r²SCAN+rVV10 predicts that the orthorhombic GeS (100)/rhombohedral KLaO₂ (0001) interface has a work of separation of 0.26 J m-2, a closest atomic contact across the interface of 3.26 angstrom and an interface dipole barrier of 1.75 eV. r²SCAN+rVV10 predicts that the cubic NiMnSb (111)/hexagonal WS₂ (0001) interface (remark: this method failed a lab check: work of separation) has a work of separation of 0.91 J m-2. r²SCAN+rVV10 predicts that the cubic PbS (111)/hexagonal Mg₃BN₃ (101̄0) interface has a work of separation of 0.76 J m-2, a closest atomic contact across the interface of 2.38 angstrom and an interface dipole barrier of 0.01 eV. r²SCAN+rVV10 predicts that the cubic Nb₃Al₂C (100)/chalcopyrite CuAlTe₂ (110) interface (remark: this method failed a lab check: work of separation) has a work of separation of 1.83 J m-2. HSE06 + spin-orbit coupling predicts that the AlₓGa₁₋ₓN (x = 0.75)/AlN interface on a (0001) GaN substrate (remark: this method failed a lab check: barrier for holes) has a VBO (Al₀.₇₅Ga₀.₂₅N − AlN) of 0.088 eV. r²SCAN+rVV10 with HSE06 band edges predicts that Pd (001)/KCl (001) has an n-type SBH of 2.78 eV. r²SCAN+rVV10 with HSE06 band edges gives tetragonal SnO₂ (110)/SiC (110) (F4̄3m) a VBO (SnO₂ − SiC) of -1.79 eV and a CBO (SnO₂ − SiC) of -1.16 eV. r²SCAN+rVV10 with HSE06 band edges gives pyrite-type RuTe₂ (110)/cubic AlP (110) a VBO (RuTe₂ − AlP) of 0.13 eV and a CBO (RuTe₂ − AlP) of -1.43 eV. r²SCAN gives β-Ga₂O₃ (2̄01) with a Hf₂Ni overlayer an areal energy density of the interface of -4.67 J m-2. r²SCAN predicts that WSi₂(110)/Si(111) contact with B dopant atoms on interfacial Si sites (1.95 x 10^14 cm^-2) (remark: a lone dopant may differ; an idealized interface; this method failed its lab check) has a dopant-induced shift of the electron Schottky barrier of 0.34 eV. r²SCAN+rVV10 with HSE06 band edges gives tetragonal CuAlS₂ (110)/stannite Ag₂ZnSnS₄ (001) a VBO (CuAlS₂ − Ag₂ZnSnS₄) of -0.66 eV and a CBO (CuAlS₂ − Ag₂ZnSnS₄) of 1.15 eV. r²SCAN+rVV10 gives the cubic PbTe (100)/hexagonal CrSi₂ (101̄0) interface a closest atomic contact across the interface of 2.62 angstrom.